First-principles data

According to r2SCAN+SOC, a neutral rhodium vacancy (VRh) (site 1 of 3) in tetragonal La2HfRh4Ge3 [P-4m2, #115] (30-atom supercell) has a near-Fermi-level density of states (DOS, window half-width ≈ 0.4 eV) of 0.570 states/eV per atom.

According to HSE06, rhombohedral PtNi3 [R-3m, #166] (remark: doubtful: it includes the strain energy of another functional's geometry) has a formation enthalpy of -0.2 eV per atom.

According to LDA, MgZrPd2 [P4/mmm] has a theoretical Eg of 0.0 eV.

According to optB88-vdW, a neutral nickel vacancy (VNi) in orthorhombic NiPS [Pca2_1, #29] (24 atoms per supercell, pure elements as reference) (remark: doubtful: it includes the strain energy of another functional's geometry) has a ΔEf of 2.2 eV.

According to r2SCAN+D3(BJ), a neutral sulfur vacancy (VS) (site 2 of 3) in triclinic Hf2Zr2S3Se5 [P1, #1] (48 atoms per supercell, pure elements as reference) has a ΔEf of 4.0 eV.

According to r2SCAN, cubic SrPdAg4 [F-43m, #216] has an a of 7.844 Å.

According to SOGGA, a neutral germanium interstitial (Ge_i) in orthorhombic Ge2Si3C3 [Amm2, #38] (32 atoms per supercell, pure elements as reference) (remark: doubtful: it includes the strain energy of another functional's geometry) has a ΔEf of 3.1 eV.

According to PBEsol, a neutral palladium antisite on the germanium site (PdGe) (4-fold site) in tetragonal Ba2Pd4AuGe3 [P-4m2, #115] (30-atom supercell) has a near-Fermi-level density of states (DOS, window half-width ≈ 0.4 eV) of 0.510 states/eV per atom.

According to mBEEF, beta-ditantalum nitride(10-11) surface (13.4 Å thick) has a near-Fermi-level density of states (DOS, window half-width ≈ 0.2 eV) of 0.510 states/eV per atom.

According to GW (G0W0@r2SCAN), a sheet of PtSe2Br2 [C2/m] (2 layers) has a theoretical Eg of 1.8 eV.

At the mBEEF level, the (110) surface of TaCuZn2 [P4mm] (4.0 Å film) shows a near-Fermi-level density of states (DOS, window half-width ≈ 0.2 eV) of 0.629 states/eV per atom.

At the HSE06 level, tetragonal Ti3FeIr2(110) surface [P4/mmm, #123] (10.3 Å thick) shows a near-Fermi-level density of states (DOS, window half-width ≈ 0.2 eV) of 0.513 states/eV per atom.

According to MACE-MPA-0 (machine-learned potential), fluorite-type PtSn2(110) surface (11.4 Å thick) has a γ_surf of 0.6 J m-2.

At the HSEsol level, HfTa2Nb5N8 [P1] shows a near-Fermi-level density of states (DOS, window half-width ≈ 0.4 eV) of 0.211 states/eV per atom.

According to r2SCAN+rVV10, a neutral gallium vacancy (VGa) (site 1 of 2) in monoclinic In2GaAlP4 [Pm, #6] (32-atom supercell) has a theoretical maximum bandgap in the neighbourhood of the Fermi energy of 1.399 eV and a theoretical energy of the lowest unoccupied state relative to the highest occupied state of 0.000 eV. Measurements on undoped Al0.25Ga0.25In0.5P (alloy, F-43m) find a band gap of 2.25 eV (disordered alloy, at direct-indirect crossover composition).

At the rVV10 level, a two-dimensional structure of monoclinic In3Ga3S2Te4 [Cm, #8] (3-layer-thick film) shows a conduction-band effective mass of 0.25 mₑ.

According to PBEsol+DMFT, Cu2PdGeSe4 [I-42m] has a max. long-lived d moment (PM state) of 0.178 μ_B and a largest instantaneous d-electron local moment of 0.851 μ_B.

According to r2SCAN+SOC, a niobium-on-titanium substitution (NbTi) in MAX-phase Ti2AlN (substituted fraction x = 1/16) has a near-Fermi-level density of states (DOS, window half-width ≈ 0.4 eV) of 0.414 states/eV per atom.

At the optB86b-vdW level, Zn substituting for Ti in A15 Ti3Ir [Pm-3n] (16.7% Zn) shows a near-Fermi-level density of states (DOS, window half-width ≈ 0.4 eV) of 1.088 states/eV per atom.

According to r2SCAN, an arsenic-on-vanadium substitution (As_V) in orthorhombic MgVO3 [Cmcm, #63] (substituted fraction x = 1/6) has a total magnetic moment per cell of 4 μ_B and a largest local magnetic moment (spin contribution) of 0.789 μ_B.

At the r2SCAN level, a zinc-on-gold substitution (ZnAu) in tetragonal CaPd2Au4 [I4/mmm, #139] (substituted fraction x = 1/16) shows an a of 6.913 Å, a lattice parameter c of 5.389 Å, an average distance from the dopant site to its 9 nearest neighbors of 2.777 Å and a change in average atomic volume of -0.693 %.

According to optPBE-vdW, a neutral molybdenum vacancy (VMo) (next to 3 C and 3 N) in hexagonal NbMo3C2N2 [P-6m2, #187] (32-atom supercell) has a near-Fermi-level density of states (DOS, window half-width ≈ 0.4 eV) of 0.388 states/eV per atom.

According to HISS, orthorhombic Sc2CuSe(110) surface [Cmcm, #63] (10.8 Å thick) has a theoretical Eg of 0.0 eV.

At the PBEsol level, monoclinic sodium antimony disulfide (NaSbS2) [C2/m, #12] shows a median optical transition energy of 3.597 eV.

At the r2SCAN level, the (10-10) surface of MgSc4PtCu2 [R-3m] (5.4 Å film) shows an average nearest-neighbor distance of 2.673 Å, a slab thickness between the outermost nuclei of 4.535 Å and a minimum distance between any two atoms of 2.523 Å.

According to HSE06, a selenium-on-oxygen substitution (SeO) in delafossite cuprous aluminate [R-3m, #166] (substituted fraction x = 1/14) has a theoretical maximum bandgap in the neighbourhood of the Fermi energy of 2.768 eV and a theoretical energy of the lowest unoccupied state relative to the highest occupied state of 2.768 eV.

At the N12 level, cubic RhPdCuAl [F-43m, #216] shows a near-Fermi-level density of states (DOS, window half-width ≈ 0.4 eV) of 0.335 states/eV per atom.

According to r2SCAN+rVV10, a two-dimensional structure of monoclinic ZrSnPtS6 [Cm, #8] (2-layer-thick film) has a cleaving energy of 0.3 J m-2.

According to HSE06, monoclinic NaOsF6 [C2, #5] has a theoretical Eg of 3.6 eV.

At the r2SCAN+SOC level, the (11-20) surface of LaY2ScIn4 [R-3m] (13.1 Å film) (remark: doubtful: it includes the strain energy of another functional's geometry) shows a γ_surf of 0.9 J m-2.

According to AM05, the (100) surface of VMo8 [I4/mmm] (9.3 Å film) has an electron work function of 3.5 eV.

At the optB88-vdW level, a gallium-on-zinc substitution (GaZn) (site 1 of 2) in orthorhombic MgZn4O5 [Immm, #71] (substituted fraction x = 1/20) (remark: doubtful: it includes the strain energy of another functional's geometry) shows an energy of substitution of 0.2 eV.